Computed values

GGA-PBEsol predicts that magnesium oxide (MgO) (P42/mnm) has a frequency of the lowest Γ-point optical mode (negative values denote imaginary frequencies) of 103.3 cm^-1. vdW-DF2 predicts that copper indium diselenide (CuInSe2) (P-4m2) (under an applied pressure of 2 GPa) has a frequency of the lowest Γ-point optical mode (negative values denote imaginary frequencies) of 45.59 cm^-1. SevenNet-l3i5 (machine-learned potential) gives Ti3ZrO8 (Cmmm) a frequency of the lowest Γ-point optical mode (negative values denote imaginary frequencies) of -138.3 cm^-1. GGA-PBEsol predicts that Sn3SSe2 (P-3m1) has a frequency of the lowest Γ-point optical mode (negative values denote imaginary frequencies) of 38.86 cm^-1. MACE-MPA-0 (machine-learned potential) predicts that HfWCSi (R3m) has a frequency of the lowest Γ-point optical mode (negative values denote imaginary frequencies) of 97.74 cm^-1. GGA-PBEsol gives Zn2MgO3 (I-4m2) (+2.4% equibiaxial strain in (001), other strain components zero) a frequency of the lowest Γ-point optical mode (negative values denote imaginary frequencies) of 122.5 cm^-1. GGA-PBEsol predicts that Sc2CdO4 (Fd-3m) has a frequency of the lowest Γ-point optical mode (negative values denote imaginary frequencies) of 123.1 cm^-1, a relative permittivity εr (electronic contribution, averaged over directions) of 4.632, a polarization-averaged long-wavelength refractive index of 2.152 and a birefringence (ne − no) of 0.000. GGA-PBEsol predicts that Al2NiCo (P4/mmm) (under an applied pressure of 1.5 GPa) has a frequency of the lowest Γ-point optical mode (negative values denote imaginary frequencies) of 189.9 cm^-1.